| crystal | symmetry | case | functional | remark | result |
|---|---|---|---|---|---|
| FeOBr | P2/c | - | r2SCANh | - | calculated largest gap near E_F 2.426 eV; calculated electronic gap between occupied and empty levels 2.426 eV; maximum atom-resolved spin moment 3.962 μ_B |
| PrCoGe3 | I4mm | (100) facet, 4.2 Å thin film | SOGGA | doubtful | net magnetization 0.31 μB per atom |
| RuCoNi2 | P-6m2 | - | v2-sregTM | - | D(E) averaged from about 0.4 eV below to about 0.4 eV above E_F 1.272 states/eV per atom; spin polarisation near the Fermi level -32.27 %; maximum atom-resolved spin moment 1.858 μ_B |
| Ga2Al2NP3 | P3m1 | - | GGA-PBEsol | - | bulk modulus 98 GPa |
| MgAg2InF7 weberite | - | Cd(In) center, 1-in-4 replacement | GGA-PBEsol | - | calculated largest gap near E_F 1.386 eV; calculated electronic gap between occupied and empty levels 0.000 eV |
| ZrPdSn | Pnma | (010) facet, 4.5 Å thin film | HSE | - | calculated bandgap energy 0.00 eV |
| VW4Si10 | Fmmm | - | r²SCAN | - | volume 13.3 Å3/atom |
| Cd3ZnS2Te2 | P3m1 | (11-20) facet, 8.5 Å thin film | GGA-PBEsol | - | E_vac − E_CBM 3.97 eV |
| Mo2Ru3Co2 | P3m1 | - | GGA-PBEsol | - | ΔE_f 0.15 eV/atom |
| K2MnHgCl6 | P-1 | (110) facet, 10.8 Å thin film | r²SCAN | not the ground state | E_surf 0.13 J/m^2 |
| ScCo2NiC | P4/mmm | - | HSE | - | D(E) averaged from about 0.4 eV below to about 0.4 eV above E_F 0.295 states/eV per atom |
| ScMnCo2C | P4/mmm | - | LDA | - | D(E) averaged from about 0.4 eV below to about 0.4 eV above E_F 0.847 states/eV per atom; spin polarisation near the Fermi level -39.00 %; maximum atom-resolved spin moment 1.054 μ_B; MCA energy (positive for easy-axis anisotropy) -0.080 meV atom⁻¹; MAE per unit volume (positive for easy-axis anisotropy) -1.171 MJ/m³; orbital magnetic moment μ_L of the most magnetic species 0.053 μ_B |
| BaCu2O2 | I41/amd | Hf substituting for Cu, 1 in 12 | r2SCAN+D3(BJ) | doubtful | total magnetization of the cell 0.407 μ_B; maximum atom-resolved spin moment 0.100 μ_B |
| Ca2LaFeO6 | R-3 | neutral H(i) center, supercell of 40 atoms | optPBE-vdW | not the ground state; doubtful: the moment doesn't fit the electron count, so bands are partly filled on this k-mesh | total magnetization of the cell 12.64 μ_B; maximum atom-resolved spin moment 2.958 μ_B |
| KNa2VSe4 | - | slab cut parallel to the (100) plane, thickness t ≈ 11 Å (ordered-cell indices), S substitution at the outermost Se sites | HSE | - | E_vac − E_CBM 4.04 eV |
| Rh3In | I4/mmm | - | GGA-PBEsol | - | volume 14.8 Å3/atom |
| Mg2PbS3 | P-3m1 | (11-20) surface, 9.5 Å film | PBEsol+D3(BJ) | - | E_vac − E_VBM 4.54 eV |
| La3CuSiS7 | P63 | Ga(Si) center, 1-in-4 replacement | r²SCAN | - | energy of substitution 1.19 eV |
| Ti2Ni2CuAl5 | P4/mbm | (100) surface, 17.4 Å film | HSE | - | calculated bandgap energy 0.00 eV |
| RbAu3Se2 | P-3m1 | - | PET-OMat-S+D3(BJ) (machine-learned potential) | doubtful: it relaxed to a cell whose proportions differ from the given one's by over 8% | elastic modulus C44 14.09 GPa; VRH Poisson's ratio 0.304; longitudinal sound speed in the polycrystalline material 1.862 km/s; polycrystalline transverse sound velocity 0.988 km/s; Debye temperature from elastic wave velocities 108.8 K |
| AgBr3 | R-3m | (11-20) facet, 8.4 Å thin film | LDA | - | E_vac − E_VBM 6.56 eV |
| Ta2WVS8 | Imm2 | - | r2SCAN+rVV10+SOC | - | D(E) averaged from about 0.4 eV below to about 0.4 eV above E_F 0.502 states/eV per atom |
| Fe3CoPd2Ni6 | Pm | Ga(Fe) center (next to 9 Ni and 3 Pd), 1-in-6 replacement | r²SCAN | - | D(E) averaged from about 0.4 eV below to about 0.4 eV above E_F 0.559 states/eV per atom; spin polarisation near the Fermi level -48.11 %; total magnetization of the cell 28.48 μ_B; maximum atom-resolved spin moment 3.284 μ_B |
| W4CoCuAl10 | P4/mmm | Mo substituting for W (next to 8 Al and 4 Co), 25% Mo | PBEsol+DMFT | - | maximum long-time d-shell magnetic moment in the paramagnetic phase 1.242 μ_B; maximum instantaneous local moment of a d shell 1.706 μ_B |
| In2Al2P3Sb | Cm | - | HSE | - | calculated bandgap energy 1.05 eV |
| RhCoZnSn | F-43m | - | SCAN+rVV10 | - | D(E) averaged from about 0.4 eV below to about 0.4 eV above E_F 0.417 states/eV per atom; spin polarisation near the Fermi level 0.13 %; maximum atom-resolved spin moment 1.446 μ_B |
| Ti3TaCo8 | P-4m2 | Zr(Ti) center (next to 12 Co, 2 Ta and 2 Ti), 1-in-6 replacement | GGA-PBEsol | - | a-axis lattice constant 4.672 Å; length of lattice vector c 6.610 Å; average nearest-neighbor distance at the 16-coordinate dopant site 2.809 Å; per-atom volume change ΔV/V_0 1.517 % |
| In2Sb4TeSe7 | Pm | - | rev-vdW-DF2 | - | average distance between Te and its 3 nearest neighbours 2.999 Å; average distance between Se and its 3 nearest neighbours 2.887 Å |
| Ti2ZnAl | P4/mmm | (110) facet, 7.9 Å thin film | MS1 | - | vacuum work function 3.97 eV |
| ilmenite-type ZnSiO3 | R-3 | Fe substituting for Si, 1 in 8 | r²SCAN | - | a-axis lattice constant 4.783 Å; length of lattice vector c 13.76 Å |
| Ag2SnSb | P21/m | neutral Sn(Ag) center (site 2 of 2), supercell of 32 atoms | HSE | - | D(E) averaged from about 0.4 eV below to about 0.4 eV above E_F 0.330 states/eV per atom |
| Cs2KIrH6 | Fm-3m | (110) surface, 12.4 Å film | r²SCAN | - | E_surf 0.35 J/m^2 |